clean Cu(111) vs. amorphous SiO₂ with 4.1 OH/nm², initial uptake of tetrakis(ethylmethylamido)hafnium after the inhibitor butylphosphonic acid (100 Pa; a full layer wherever it stays), precursor gas at 10 Pa
functional: transition-state theory on rev-vdW-DF2//r2SCAN+rVV10 (no better than guessing on published processes)
remark: this method missed its lab check on sticking probabilities; first steps on ideal surfaces, not a film's selectivity; one patch of a glass that a learned potential made; the slab has a lower form; this approach missed its lab check on selectivity; uptake on Cu(111) is rough; uptake on SiO2 is rough
orders of magnitude by which uptake on Cu(111) is faster than on SiO₂ at 150 °C: -32.7
orders of magnitude by which uptake on Cu(111) is faster than on SiO₂ at 250 °C: -25.8
orders of magnitude by which uptake on Cu(111) is faster than on SiO₂ at 350 °C: -21.1